DFT results

the gas-phase reaction Si(NHiPr)(OMe)3 → Si(OMe)3 + NHiPr was studied in PBE0-D3(BJ), where its Si-N distance to the leaving ligand in the reactant equals 1.693 Å, its total Wiberg-Mayer bond order to the leaving ligand equals 0.86, its relaxed force constant of the bond that breaks equals 460 N/m, its Bader charge on the leaving ligand in the reactant equals -0.76 e and its electronic dissociation energy to unrelaxed fragments equals 464 kJ/mol.
the gas-phase reaction SiF3(NH2) → SiF3 + NH2 was studied in PBE0-D3(BJ), where its Si-N distance to the leaving ligand in the reactant equals 1.672 Å, its total Wiberg-Mayer bond order to the leaving ligand equals 0.91, its relaxed force constant of the bond that breaks equals 495 N/m, its Bader charge on the leaving ligand in the reactant equals -0.75 e and its electronic dissociation energy to unrelaxed fragments equals 501 kJ/mol.
Within PBE0-D3(BJ), the gas-phase reaction SiCl3(NEt2) → SiCl3 + NEt2 is found to have a Si-N distance to the leaving ligand in the reactant of 1.681 Å, a total Wiberg-Mayer bond order to the leaving ligand of 0.90, a relaxed force constant of the bond that breaks of 488 N/m, a Bader charge on the leaving ligand in the reactant of -0.73 e and an electronic dissociation energy to unrelaxed fragments of 417 kJ/mol.
the gas-phase reaction SiMe3(NHtBu) → SiMe3 + NHtBu was studied in PBE0-D3(BJ), where its Si-N distance to the leaving ligand in the reactant equals 1.730 Å, its total Wiberg-Mayer bond order to the leaving ligand equals 0.88, its relaxed force constant of the bond that breaks equals 387 N/m, its Bader charge on the leaving ligand in the reactant equals -0.79 e and its electronic dissociation energy to unrelaxed fragments equals 423 kJ/mol.
Within PBE0-D3(BJ), the gas-phase reaction Si(NMe2)(OiPr)3 → Si(OiPr)3 + NMe2 is found to have a Si-N distance to the leaving ligand in the reactant of 1.703 Å, a total Wiberg-Mayer bond order to the leaving ligand of 0.83, a relaxed force constant of the bond that breaks of 448 N/m, a Bader charge on the leaving ligand in the reactant of -0.78 e and an electronic dissociation energy to unrelaxed fragments of 428 kJ/mol.
the gas-phase reaction SiH(NMe2)3 → SiH(NMe2)2 + NMe2 was studied in PBE0-D3(BJ), where its Si-N distance to the leaving ligand in the reactant equals 1.720 Å, its total Wiberg-Mayer bond order to the leaving ligand equals 0.83, its relaxed force constant of the bond that breaks equals 409 N/m, its Bader charge on the leaving ligand in the reactant equals -0.79 e and its electronic dissociation energy to unrelaxed fragments equals 400 kJ/mol.
Within PBE0-D3(BJ), the gas-phase reaction Si(NMe2)3(NSi2H6) → Si(NMe2)3 + NSi2H6 (NSi2H6: disilylamido) is found to have a Si-N distance to the leaving ligand in the reactant of 1.737 Å, a total Wiberg-Mayer bond order to the leaving ligand of 0.77, a relaxed force constant of the bond that breaks of 356 N/m, a Bader charge on the leaving ligand in the reactant of -0.81 e and an electronic dissociation energy to unrelaxed fragments of 516 kJ/mol.
Within PBE0-D3(BJ), the gas-phase reaction SiF4(NHMe2) → SiF4 + HNMe2 is found to have a Si-N distance to the leaving ligand in the reactant of 2.066 Å, a total Wiberg-Mayer bond order to the leaving ligand of 0.39, a relaxed force constant of the bond that breaks of 77 N/m, a Bader charge on the leaving ligand in the reactant of 0.10 e and an electronic dissociation energy to unrelaxed fragments of 170 kJ/mol.